transition-state theory on HSE06-D3(BJ)//r2SCAN+rVV10 predicts that (benzene)(1,3-cyclohexadiene)ruthenium adsorbed on a full inhibitor layer of acetic acid (bound by AcOH + OH* → C2H3O2* + H2O; 0.7 per nm²) on methylated amorphous SiO2 (a model of SiOCH), with 2.8 Si-CH3 and 1.4 OH per nm² (1.45 nm² cell, gas at 10 Pa) (remark: not checked against measurements; one patch of a glass that a learned potential made; the slab may have a lower form; with estimated vibrations) has a log10 of the fractional coverage of physisorbed or chemisorbed intact molecules in equilibrium with the gas at 250 °C, not counting reactions of -8.1.
ωB97X-D3(BJ) gives gaseous GaCl2(NMe3)⁺ (singlet, cation of: dichloro(trimethylamine)gallium) a Ga–Cl distance (center to ligand) of 2.079 angstrom, a R_Ga–N of 1.975 angstrom, a θ(Cl–Ga–Cl) of 133 deg, a minimum Cl-Ga-N angle of 112 deg and a maximum bond angle θ(Cl-Ga-N) of 115 deg.
r2SCAN+rVV10//rev-vdW-DF2 predicts that the surface reaction NH₃(ads) + F(ads) → NH₂(ads) + HF(ads) on Si-terminated IrSi(011) (lattice parameters b < a < c) (remark: not checked against measurements) has a reaction energy relative to isolated adsorbed species, without coadsorbate interactions of 1.85 eV.
ωB97M-V without VV10//ωB97X-D3(BJ) predicts that gaseous BMe(OiPr) (name: isopropoxo(methyl)boron) (remark: not checked against measurements) has a static electronic polarizability (αxx + αyy + αzz)/3 of 11.5 Å^3.
r2SCAN+rVV10 gives AlCl₃ on an a-InGaZnO₄ surface with an OH density of 6.9 nm⁻² (molecularly adsorbed at 0.86 per nm²) (remark: not checked against measurements; one small patch, and a learned potential made the glass; the surface is metastable, as it has a lower form; a bond of the surface opens) a ΔE_ads relative to ½ Al₂Cl₆(g) of -2.24 eV.
HISS gives trivalent Si center back-bonded to two N atoms and one O atom near the Si(001)/Si₂N₂O interface (within non-crystalline Si₂N₂O, 3.5 Å from interface no. 1) (remark: one site in one model; shallow levels aren't counted) a thermodynamically stable charge state across the entire band gap of Si of 0.00 e.
r2SCAN+rVV10//rev-vdW-DF2 predicts that the Co(0001)-mediated dissociation SiHN(C(CH₃)(NCH(CH₃)₂))(CH(CH₃)₂)_ad → SiN(C(CH₃)(NCH(CH₃)₂))(CH(CH₃)₂)_ad + H_ad (remark: not checked against measurements; its magnetic state may differ from rev-vdW-DF2's) has a reaction energy relative to isolated adsorbed species, without coadsorbate interactions of -0.51 eV.
rev-vdW-DF2//r2SCAN+rVV10 predicts that the reaction Zn* + 2 F* + 2 SiCl4(g) → Zn vacancy + ZnCl2(g) + 2 SiFCl3(g) at a top Zn atom (originally bonded to 5 F) on (110) ZnF₂ surface (cell area 1.65 nm²) (remark: r2SCAN+rVV10 missed its lab check on which materials etch) has a total reaction energy per atom removed of 0.92 eV.
scalar-relativistic CCSD(T) predicts that an isolated pair of neutral S and Pt atoms (lowest electronic state found, relative to the separate atoms) (remark: not checked against measurements; lacks spin-orbit coupling, which matters here) has an interatomic potential at 1.6 Å of 1.784 eV, an interatomic potential at 1.8 Å of -2.941 eV and an interatomic potential at 2 Å of -4.139 eV.
HSE06 on r2SCAN+rVV10 geometries gives ZrO₂:Yb (Pca2₁, 12.5% cation-site substitution, 3.12% of O sites vacant for charge balance) (zero external stress, single Zr₂₈Yb₄O₆₂ SQS cell, lowest-lying free (unconstrained) switching path found, 32-f.u. cell) (remark: not checked against measurements) a ferroelectric switching barrier of 5.1 meV per formula unit.
RPBE//rev-vdW-DF2 gives the reaction NbCl₅* + SiI₃* → NbCl₄* + SiClI₃* on the Si-terminated NbSi₂(10-12) surface (remark: this method puts whole depositions too far uphill) a reaction energy relative to isolated adsorbed species, without coadsorbate interactions of 0.46 eV.
ωB97M-V//ωB97X-D3(BJ) predicts that gaseous Ti(NH2)(NMe2) (name: amido(dimethylamido)titanium) (remark: not checked against measurements; a structure keeps a stray imaginary mode) has a first vertical ionization energy of 6.07 eV, a first adiabatic ionization energy of 5.99 eV and an adiabatic electron affinity of 0.40 eV.
LAK on r2SCAN geometries gives Ga-doped Si₃Ge (P-4m2, 2.08% of Si sites substituted, 7.5×10²⁰ cm⁻³) (ordered alloy, periodic array of neutral dopants, site beside 2 Si and 2 Ge, at the undoped r2SCAN lattice, site symmetry mm2, no spin-orbit coupling) (remark: not checked against measurements; another form is close in energy, and other methods may prefer it) an E_VBM − EF of 0.259 eV and a depth of the Fermi level below the CBM of 1.125 eV.
transition-state theory on optB88-vdW//r2SCAN+rVV10 gives trichloro(cyclopentadienyl)hafnium adsorbed on a full inhibitor layer of (dimethylamino)trimethylsilane (bound by SiMe3(NMe2) → SiC5H14N* + ½ H2; 1.9 per nm²), less one molecule per cell, on clean Ru(0001) surface (supercell area of 1.57 nm²) (remark: not checked against measurements; with estimated vibrations) a molecular desorption activation energy from the local Arrhenius slope at 250 °C of 2.41 eV, a log10 of the molecular desorption rate constant in s⁻¹ at 150 °C of -9.7, a log10 of the molecular desorption rate constant in s⁻¹ at 250 °C of -4.1 and a log10 of the molecular desorption rate constant in s⁻¹ at 350 °C of -0.4.
r²SCAN gives an arsenic interstitial defect in C (carbon) [Fd-3m] (remark: the spin is unsure; a lower state may be missing) a number of unpaired spins in charge state +1 of 2 and an As local moment for q = +1 (PAW sphere) of 0.02 μ_B.
r2SCAN-D4//ωB97X-D3(BJ) predicts that the gas-phase dissociative ionization e⁻ + Zr(OEt)4 → Zr(OEt)3⁺ + OEt + 2 e⁻ (remark: not checked against measurements; a structure keeps a stray imaginary mode) has a 0 K thermochemical limit for the reaction of 10.30 eV.